Simulation summary

With PET-MAD-S 1.6 (machine-learned potential), we obtain for As substituting for Sb in Cu3SbSe4 (space group I-42m) (1 in 4) a substitution energy of 0.3 eV. With r²SCAN, we obtain for a Pd_Ni center in Ga7Ni3 (space group Im-3m) (1 in 12) a substitution energy of -0.3 eV.